{"compound": "rutile O₂Sn", "space_group": "P4₂/mnm, No. 136", "system": "yttrium replacing tin, charge +1, spin 1, about C2v symmetry, nucleus: Sn with 6 O at 2.04 to 2.08 Å, 4.76 Å from the atom with the most spin, mean of 4 alike", "method": "DFT-HSE06", "remark": "the isotropic part lacks core polarization", "tin-119 hyperfine tensor eigenvalue with the smallest absolute value [MHz]": 8.48, "A(¹¹⁹Sn) principal value (middle in magnitude) [MHz]": 9.92, "largest-magnitude principal value of the ¹¹⁹Sn hyperfine tensor [MHz]": 10.0}
{"compound": "baddeleyite-type HfO₂", "system": "lanthanum–tin defect pair (La_Hf–Sn_Hf), charge 0, spin 1/2, about C1 symmetry, nucleus: Sn with 6 O at 2.00 to 2.13 Å, part of the defect, 2.79 Å from the atom with the most spin", "method": "DFT-HSE06", "remark": "the isotropic part lacks core polarization", "tin-119 hyperfine tensor eigenvalue with the smallest absolute value [MHz]": 71.3, "A(¹¹⁹Sn) principal value (middle in magnitude) [MHz]": 73.5, "largest-magnitude principal value of the ¹¹⁹Sn hyperfine tensor [MHz]": 84.5}